First-principles data

crystal & symmetry & theory & ω$_{log}$ [meV] & λ$_{L}$ (clean limit) [nm] & intrinsic coherence length ξ$_{0}$ [nm] & superconducting gap variation over the Fermi surface [%] & λ⟨ω²⟩ [meV²] \\
\hline
Ta$_{3}$Re$_{3}$Si$_{2}$B & P$\bar{6}$2m & GGA-PBEsol & 17.5 & 91 & 85 & 28 & 316 \\